First-principles data

Crystal  Symmetry  System  Theory  Mean density of states in a window of roughly ±0.2 eV centred on EF [states/eV per atom]
Pt5In2  Cccm  (010) surface, 12.2 Å film  r²SCAN+SOC  0.577
Sn4Bi2P  R-3m  (10-11) surface, 3.7 Å film  DFT-r2SCAN  0.426
PdCu4Zn5  P4/mmm  -  DFT-r2SCAN  0.278
Pt3SeTe5  P31m  (10-10) surface, 6.0 Å film  DFT-PBEsol  0.476